Calculated properties

Formula  Symmetry  Functional  Theoretical band gap [eV]
cubic K2NaTlF6  Fm-3m  DFT-HSE06  5.70